Q: What does r2SCAN+rVV10 give for SrAlSiN3 [P21, No. 4]?
A: The net magnetic moment μ is 0.00 μB per atom.